GGA-PBEsol gives TiSiC2 (P3m1) (+1.5% biaxial strain in the (0001) plane, other dimensions held) (remark: doubtful) a relative permittivity εr (electronic contribution, averaged over directions) of 13.79.